Calculations on orthorhombic Au2CdGeSe2Te2 [#42] (with the lattice vectors of Ag2CdGeSe2Te2) with DFT (PBEsol) yield a DOS within ~0.2 eV of E_F of 0.165 states/eV per atom. Calculations on C2H8ClN5O [P-1] (-1.5% uniaxial strain along [001]) with DFT (LDA) yield a calculated energy band gap of 4.41 eV. Calculations on trigonal zirconium titanium vanadium nitride (ZrTiVN3) [#156] (-1.5% equibiaxial strain in (11-20)) with DFT (r2SCAN) yield a (11-20) out-of-plane strain of 1.200 %. Calculations on tetragonal CSe2 [#136] (at a pressure of 1 GPa) with DD-RSH-CAM yield a calculated energy band gap of 3.55 eV. Calculations on tetragonal barium lanthanum niobium oxide (BaLa2Nb2O9) [#139] with hybrid DFT (HSE06) yield a calculated direct gap E_g,dir of 3.185 eV. With rev-vdW-DF2, we obtain for Sn2S2SeTe [Cm] a calculated energy band gap of 0.00 eV. Calculations on monoclinic Mo5Ru intermetallic [#12] with DFT (r2SCAN) yield a volume of 15.5 Å³ per atom. With CHGNet 0.3.0 (machine-learned potential), we obtain for orthorhombic Cu3AsS2Se2 [#42] (+2.4% equibiaxial strain in (100)) a strain-induced change in total energy of 2.180 meV/atom and a direction-averaged in-plane stress σ_ip (positive for tension) of 0.758 GPa. Calculations on Au2NiSn [P4/mmm] with GAM yield an elastic Debye temperature θ_D of 212.8 K. With DFT (PBEsol), we obtain for tetragonal Ti8Re intermetallic [#139] a calculated density of 6.476 g cm⁻³, an average nearest-neighbor distance ⟨d_NN⟩ of 2.689 Å, a lattice constant a of 9.710 Å, a c of 3.096 Å and an average distance from the Ti site to its first coordination shell of 2.883 Å. With MACE-MPA-0 (machine-learned potential), we obtain for tetragonal TiTaCo4Ag2 intermetallic [#115] an elastic modulus C44 of 76.00 GPa and a VRH Poisson's ratio of 0.357. Calculations on tetragonal LiNbIrAl intermetallic [#111] with MN15-L yield a DOS within ~0.4 eV of E_F of 0.227 states/eV per atom. With DFT (r2SCAN), we obtain for orthorhombic Mn2FeCo intermetallic [#38] ((001) biaxial strain, ε_∥ = +1%, ε_⊥ = 0) a DOS within ~0.2 eV of E_F of 1.292 states/eV per atom, a strain-induced change in total energy of 4.377 meV/atom and a direction-averaged in-plane stress σ_ip (positive for tension) of 6.835 GPa. Calculations on BaRa2Ga3Si3H3 [R3] (on the lattice of BaRa2Al3Si3H3) with DFT (PBEsol) yield a Voigt–Reuss–Hill shear modulus of 37.42 GPa, an E_VRH of 88.45 GPa, an elastic modulus C11 of 113.2 GPa, an elastic modulus C12 of 18.67 GPa and an elastic modulus C13 of 25.16 GPa. With EV93, we obtain for orthorhombic Mn2FePd6 intermetallic [#69] (sheared by +4.5% between the [100] and [010] axes) (remark: not the ground state) a DOS within ~0.2 eV of E_F of 0.681 states/eV per atom, a spin polarization P close to the Fermi level of -45.16 % and a largest atomic spin magnetic moment of 3.800 μB. Calculations on Ti2V3Rh [R-3m] (on the lattice of Hf2V3Rh) with SevenNet-0 (machine-learned potential) yield a Voigt–Reuss–Hill shear modulus of 21.89 GPa, an E_VRH of 61.67 GPa, an elastic modulus C11 of 135.9 GPa, an elastic modulus C12 of 96.33 GPa, an elastic modulus C13 of 91.64 GPa and an elastic modulus C33 of 195.1 GPa. With rev-vdW-DF2, we obtain for Ta2P [Pnma] a DOS within ~0.4 eV of E_F of 0.560 states/eV per atom. With HSE06+D3, we obtain for γ-GaSe [#160] (ε_[1-100] = +2.4%, uniaxial) an average transverse strain of -0.721 %. With rVV10, we obtain for orthorhombic C6H2Cl2N2O [#19] (remark: doubtful) a m_h* (harmonic average over directions) of 7.561 m₀. With r2SCAN+D3(BJ), we obtain for triclinic C10H6Cl2AuI4N2 [#2] ((001) biaxial strain, ε_∥ = -3%, ε_⊥ = 0) a DOS within ~0.4 eV of E_F of 0.113 states/eV per atom, a strain-induced change in total energy of 3.535 meV/atom and a direction-averaged in-plane stress σ_ip (positive for tension) of -1.153 GPa. With DFT (r2SCAN), we obtain for monoclinic rhodium manganese nickel selenide (RhMnNi2Se8) [#12] (at a pressure of 4 GPa) (remark: not the ground state) a magnetic moment of 0.23 μ_B/atom. Calculations on Mn6B2Si [Immm] (-1.6% biaxial strain in the (100) plane) with DFT (r2SCAN) yield a lattice constant a of 6.731 Å, a b lattice parameter of 6.650 Å, a c of 7.380 Å, a calculated density of 7.627 g cm⁻³, an average nearest-neighbor distance ⟨d_NN⟩ of 2.048 Å and a shortest Mn–neighbor distance in the first coordination shell of 2.021 Å. With MACE-MPA-0 (machine-learned potential), we obtain for monoclinic barium strontium magnesium telluride (BaSr2MgTe4) [#10] an E_f of -1.46 eV/atom. Calculations on hexagonal TaRe3Se6Te2 [#187] with HSE06+D3(BJ) yield a DOS within ~0.4 eV of E_F of 0.550 states/eV per atom and a largest atomic spin magnetic moment of 0.013 μB. Calculations on monoclinic OsRuRh8 intermetallic [#10] ((100) biaxial strain, ε_∥ = -3%, ε_⊥ = 0) with hybrid DFT (HSE06) yield a calculated energy band gap of 0.00 eV. Calculations on cubic ordered Hf0.5Zr0.5Co2 [#216] with hybrid DFT (HSE06) yield an E_f of 0.23 eV/atom. Calculations on cubic bismuth oxide (BiO2) [#225] with rSCAN yield a DOS within ~0.4 eV of E_F of 0.561 states/eV per atom. Calculations on rhombohedral manganese iridium oxide (MnIr3O8) [#166] with PBEsol+DMFT yield a maximum dynamically screened moment of a d shell in the paramagnetic state of 3.120 μB and a largest equal-time local magnetic moment of any d shell of 3.304 μB. Calculations on hexagonal BaAg2 intermetallic [#191] with DFT (PBEsol) yield an E_f of -0.24 eV/atom. Calculations on monoclinic cadmium magnesium zinc sulfide (Cd2MgZn3S6) [#6] with hybrid DFT (HSE06) yield a calculated energy band gap of 2.80 eV. Calculations on tetragonal Sc4AsTe4 [#87] with DFT (r2SCAN) yield a lattice constant a of 9.064 Å, a c of 5.924 Å, a calculated density of 5.221 g cm⁻³ and an average nearest-neighbor distance ⟨d_NN⟩ of 2.763 Å. Calculations on NbS2H [R3m] with DFT (LDA) yield a volume of 14.2 Å³ per atom.